First-principles data

Compound & Case & Theory & Remark & Indium-115 quadrupolar coupling C_Q [MHz] \\
\hline
amorphous phase of In-Ga-Zn-O with 5:1:6 cation stoichiometry & In atom (bonded to 5 O at 2.09 to 2.29 Å), defect-free, quenched sample 6 & r²SCAN with semicore states & such values missed their lab check, which had only other elements; a learned potential made the glass & 225 \\
amorphous phase of In-Ga-Zn-O with 10:1:1 cation stoichiometry & In atom (bonded to 6 O at 2.12 to 2.50 Å) (the lower in coupling of 2 such), defect-free, quenched sample 6 & r²SCAN with semicore states & such values missed their lab check, which had only other elements; a learned potential made the glass & -267 \\
amorphous oxide of In and Ga in the atomic ratio 3:1 & In atom (bonded to 5 O; to 6 O without the defect; 3.32 Å from the defect) at an O vacancy holding two H (charge 0; as two H on metals; the missing O was bonded to 3 In and 1 Ga; nearest metals In at 2.1 Å, Ga at 2.2 Å, In at 2.3 Å, In at 2.4 Å and In at 3.3 Å) & HSE06 on r²SCAN geometries & such values missed their lab check, which had only other elements; a learned potential made the glass; the sign means little, as η is near 1 & 202 \\
amorphous In-Ga oxide (In:Ga = 2:1) & In atom (bonded to 6 O; 2.43 Å from the defect) at interstitial H (charge +1; as a hydroxyl; nearest metals In at 2.4 Å, In at 2.4 Å, In at 2.7 Å, Ga at 2.7 Å and Ga at 2.9 Å) & LAK on r²SCAN geometries & such values missed their lab check, which had only other elements; a learned potential made the glass & 238 \\